First-principles data

With r²SCAN, we obtain for orthorhombic Hf3TiN [No. 38] (remark: doubtful: the cell and its end members may not have kept one structure) a formation energy referenced to the Cmmm phases of Ti4N and Hf4N of 27.49 meV per atom.